an Ir2TaZr(110) slab [P4/mmm] (8.4 Å thick film) was studied in r²SCAN+SOC, where its DOS within ~0.2 eV of E_F equals 0.818 states/eV per atom. A neutral Fe vacancy (site 2 of 2) in angelellite (Fe4As2O11) [P-1] (34-atom cell, from the pure elements) was studied in r²SCAN+rVV10 (remark: not the ground state; doubtful: it includes the strain energy of another functional's geometry), where its defect formation enthalpy ΔH_f equals 5.95 eV. A neutral hydrogen interstitial defect in ZnTi3N [P6_3/mmc] (cell size N_atoms = 30) was studied in PBEsol, where its DOS within ~0.4 eV of E_F equals 0.451 states/eV per atom. a Ta2TiSi2(100) slab [P4/mbm] (13.2 Å thick film) was studied in r2SCAN, where its DOS within ~0.2 eV of E_F equals 0.556 states/eV per atom. Within PBEsol, the (010) surface of TiTaAl4 [Cmcm] (18.2 Å film) is found to have a DOS within ~0.2 eV of E_F of 0.482 states/eV per atom. Bismuth incorporated on the arsenic sublattice in chalcopyrite zinc silicon arsenide [I-42d] (1 out of 16) was studied in r2SCAN, where its substitution energy equals 1.43 eV. Within r2SCAN, Sc substituting for Nb in Y2NbIr3 [P63/mmc] (1 in 6) is found to have a DOS within ~0.4 eV of E_F of 0.603 states/eV per atom. Within PET-OMat-S+D3(BJ) (machine-learned potential), AgHg2BSe4 [I-4] is found to have a single-crystal elastic constant C44 of 18.60 GPa, a Poisson's ratio (Voigt–Reuss–Hill average) of 0.374, a longitudinal sound velocity v_l (polycrystalline) of 3.322 km s⁻¹, a shear sound speed (polycrystalline) of 1.490 km s⁻¹ and a θ_D from elastic constants of 173.7 K. A neutral carbon interstitial defect in Al8IrHf2 [P4/mmm] (cell size N_atoms = 33) was studied in r2SCAN, where its DOS within ~0.4 eV of E_F equals 0.344 states/eV per atom. Within r2SCAN, an AgNiLaSi2(100) slab [P4/nmm] (4.2 Å thick film) is found to have a surface energy per unit area of 1.35 J m⁻². Within r2SCAN, TiNb3S6 [P6322] (remark: doubtful: the run may have ended in a false, metastable or unconverged electronic or spin state) is found to have a DOS within ~0.4 eV of E_F of 0.298 states/eV per atom and an electron spin polarization in an energy window around E_F of 82.55 %. Within PBEsol, Al4CuNi2 [Amm2] is found to have a wavenumber of the lowest-lying optical phonon at the Brillouin zone centre (negative if imaginary) of 72.96 cm-1. a Co3Fe2(0001) slab [R-3m] (4.0 Å thick film) was studied in PBEsol (remark: doubtful), where its MCA energy (positive for easy-axis anisotropy) equals -0.056 meV atom⁻¹ and its E_MCA/A of the film (> 0 for easy axis) equals -0.334 mJ/m². Within HSE06, an Al5PdCo4(110) slab [P4/mmm] (4.0 Å thick film) (remark: doubtful) is found to have a DOS within ~0.2 eV of E_F of 0.412 states/eV per atom. Tantalum incorporated on the indium sublattice (7-fold site) in In7Pd3 [Im-3m] (1 out of 28) was studied in SOGGA, where its DOS within ~0.4 eV of E_F equals 0.304 states/eV per atom. Within r2SCAN, a Ga4ZnAs4S(11-20) slab [R3m] (4.0 Å thick film) is found to have an ionization potential (IP) of 5.54 eV.